Simulation summary

We ran rev-vdW-DF2 on rhombohedral Cr3MnSe8 (space group #166) (ε_biax = -3% in the (0001) plane) and found that its volume is 20.0 Å³ per atom.